DFT results

According to GGA-PBE, Zn substituting for Ag in AgAl6 in C2/m (1 in 4) (remark: doubtful) has a density of states within about 0.4 eV of the Fermi level of 0.368 states/eV per atom.

At the r²SCAN level, the (010) surface of WP2 in Cmc21 (16.7 Å film) (remark: doubtful: it includes the strain energy of another functional's geometry) shows a surface energy of 1.54 J/m2.

According to rev-vdW-DF2, VPtS4 in P-3m1 has a density of states within about 0.4 eV of the Fermi level of 0.466 states/eV per atom, a spin polarisation near the Fermi level of 61.03 % and a largest spin moment on one atom of 1.118 μB.

At the DFT-LDA level, a thin film exposing the (001) face of Al2Ti (about 12 Å thick, with Si for the outermost Al) shows a work function of 4.15 eV.

At the mBJ level, tetragonal Ba2O6PbSn in No. 87 shows an electron effective mass of 0.30 m_e.

At the r²SCAN level, the (100) surface plane of tetragonal CaLi2O4Si in No. 121 (10.1 Å film) shows a surface energy of 1.16 J/m2.

According to DFT-LDA, a neutral antimony vacancy (next to 1 Al, 1 Ga and 2 In) in monoclinic AlGaInSb3 in No. 8 (36-atom cell, from the pure elements) (remark: doubtful: it includes the strain energy of another functional's geometry) has a formation energy of 2.80 eV.

At the GGA-PBEsol level, an ultrathin sheet of monoclinic NbS4W in No. 6 (2 layers) shows a density of states within about 0.2 eV of the Fermi level of 0.475 states/eV per atom.

According to rVV10, tetragonal As3SeZr2 in No. 99 has a density of states within about 0.4 eV of the Fermi level of 0.242 states/eV per atom.

According to GGA-PBE, 1T-PtSe2 in P-3m1 has a density of states within about 0.2 eV of the Fermi level of 0.229 states/eV per atom and a mean Fermi velocity of 4.573 10⁵ m/s.

At the PET-OMat-S (machine-learned potential) level, an arsenic-for-silicon substitution (site 3 of 3) in orthorhombic Si4Ti3Zr in No. 36 (1 in 16) shows a substitution energy of 0.45 eV.

According to GGA-PBEsol, the (110) surface plane of monoclinic Si3Sn in No. 12 (3.9 Å film, hydrogen-capped) has an ionization potential of 5.75 eV.

According to PET-OMat-S (machine-learned potential), AgCrSeTe in R3m has a volume of 23.8 Å³/atom.

According to GGA-PBE, tetragonal NbO4V in No. 109 has a density of states within about 0.4 eV of the Fermi level of 0.361 states/eV per atom, a spin polarisation near the Fermi level of 87.02 % and a largest spin moment on one atom of 1.883 μB.

According to PBE+D3(BJ), the (110) surface plane of zinc-blende HgSe (6.6 Å film) has an electron affinity of 4.57 eV.

According to PET-OMat-S+D3(BJ) (machine-learned potential), monoclinic Al2As3Ga in No. 9 has a formation energy of -0.37 eV/atom.